Simulation summary

hybrid DFT (HSE06) run on Zn2SbI (space group I-42d) finished: theoretical electronic band gap = 2.01 eV
hybrid DFT (HSE06) run on InS (space group P3m1) finished: theoretical electronic band gap = 0.98 eV [experiment: InS (orthorhombic, Pnnm): band gap 1.9 eV]
hybrid DFT (HSE06) run on ScAsO3 (space group R3m) finished: theoretical electronic band gap = 5.69 eV
hybrid DFT (HSE06) run on Cs3ErS3 (space group C2/m) (remark: 4f levels left out) finished: theoretical electronic band gap = 3.45 eV
hybrid DFT (HSE06) run on MgV2O6 (space group P-1) finished: theoretical electronic band gap = 3.86 eV
hybrid DFT (HSE06) run on KNa2P (space group Pmmn) finished: theoretical electronic band gap = 0.94 eV
DFT (r2SCAN) run on Hf3ZrO8 (space group P1) finished: theoretical electronic band gap = 4.65 eV
DFT (r2SCAN) run on Ga7AlP8 (space group F-43m) finished: theoretical electronic band gap = 1.85 eV
hybrid DFT (HSE06) run on Na2CdTeS (space group Ima2) finished: theoretical electronic band gap = 2.41 eV
hybrid DFT (HSE06) run on KSi2N3 (space group Cmc21) finished: theoretical electronic band gap = 5.06 eV
hybrid DFT (HSE06) run on Na2SnS2 (space group Pnma) finished: theoretical electronic band gap = 0.95 eV
hybrid DFT (HSE06) run on LiRhGeO4 (space group Imma) finished: theoretical electronic band gap = 3.75 eV